Calculated properties

| Crystal | Space group | Functional | Result |
|---|---|---|---|
| F1 H3 K1 O4 P1 | P2_1/c, #14 | r2SCAN | conduction-band density-of-states effective mass 0.55 m0; NC (300 K) 1e+19 cm^-3; spacing of the two lowest CBs 0.96 eV; effective mass (holes) 7.4 m0; hole DOS effective mass 8.3 m0; effective density of states in the valence band at 300 K 6e+20 cm^-3 |
| Pb3 S4 Sr1 | Cmmm, #65 | r2SCAN+rVV10 shifted to the HSE06 gap | calculated absorption threshold measured from the band-gap energy 0.26 eV; threshold energy for direct absorption of 10 per micrometer 2.35 eV; α_dir(589 nm) 6.2 per μm; ideal solar cell efficiency for a 0.5 μm thick absorber with direct absorption only 26.9 % |
| Y5GeSe4 | Immm | r2SCAN | dip position in the reflection spectrum 650 nm; dip reflectivity R_dip 22 % |
| Ba1 Bi6 Y5 | C2/m, #12 | r2SCAN+rVV10 | elastic constant C46 19.0 GPa |